Simulation summary

[SevenNet-l3i5 (machine-learned potential)] PbSn₃O₈ in Cmmm, neutral vacancy on the oxygen sublattice (site 1 of 3), 24-atom host supercell, chemical potentials taken from the elemental phases: formation energy = 2.31 eV
[AM05] CuRh2N2Cl2 in R3m, neutral Rh-on-Cu antisite (3-fold site), 28-atom cell, from the pure elements (remark: doubtful: it includes the strain energy of another functional's geometry): formation energy = 0.34 eV
[PBE+D3] PbCdI₄ in R3̄m, neutral vacancy on the iodine sublattice (next to 3 Cd), 24-atom host supercell, chemical potentials taken from the elemental phases: formation energy = 3.34 eV
[SevenNet-0 (machine-learned potential)] Ti2Pt2GeSi in R3m, neutral Pt vacancy (next to 3 Ge, 1 Si and 4 Ti), 24-atom cell, from the pure elements: formation energy = 2.34 eV